We ran PET-OMat-S (machine-learned potential) on a Rh atom occupying a Co lattice site (RhCo) (8-fold site) in Co$_{3}$Cu$_{2}$Al$_{8}$ in No. 65 (1 in 6) and found that its substitutional energy is -0.99 eV.